Simulation summary

Task: estimate the r2SCAN+rVV10 result for HgIn2Se4 (space group I-4).
Answer: VBM-referenced center of mass of the occupied Se 4p partial DOS -2.16 eV

Task: estimate the r²SCAN result for Ag$_2$Au$_3$Sn$_2$ (space group C2/m).
Answer: average Bader volume per Ag atom 17.9 Å³, average Bader volume per Au atom 21.4 Å³ and average Bader volume per Sn atom 20.8 Å³

Task: estimate the r²SCAN result for Ca$_2$Ni$_4$ZnSn$_3$ (space group P$\bar{4}$m2).
Answer: reflectivity at 450 nm 46 %, reflectivity at 550 nm 56 %, reflectivity at 633 nm 59 % and reflectivity at 650 nm 60 %

Q: What does r²SCAN give for Nb$_5$RuIr$_4$ (space group P4/mmm)?
A: The bare Drude plasma energy is 6.92 eV, the minimum Drude plasma frequency over polarization directions is 5.79 eV, the energy of the lowest plasmon mode is 13.06 eV, the solar energy absorption of an opaque layer is 35 %, the fraction of daylight transmitted by a 10-nm-thick film is 13 % and the bandwidth of hyperbolic dispersion is 0.00 eV.

Task: estimate the r2SCAN+U+rVV10 result for Li$_2$MoBr$_6$ (space group R$\bar{3}$).
Answer: electron effective mass 1.20 m₀

Task: estimate the HSE06 result for Rb$_2$Mg$_3$Cl$_8$ (space group C2/m).
Answer: calculated E$_g$ (direct) 6.32 eV and calculated band gap in the presence of spin-orbit coupling 6.24 eV

Task: estimate the r²SCAN result for Lu$_3$Ru$_2$Ge$_3$ (space group Cmcm).
Answer: V/N 18.9 Å³/atom

Task: estimate the r2SCAN+U shifted to the HSE06 gap result for Li2MgVO4 (space group P2/m).
Answer: direct-transition absorption onset at α = 1 × 10⁴ cm⁻¹ 3.41 eV, calculated absorption onset energy minus bandgap 0.37 eV, direct-transition absorption onset at α = 10 × 10⁴ cm⁻¹ 4.78 eV, optical absorption coefficient for vertical transitions at a wavelength of 589 nm 0.00 per μm and ideal solar cell efficiency for a 0.5 μm thick absorber with direct absorption only 1.2 %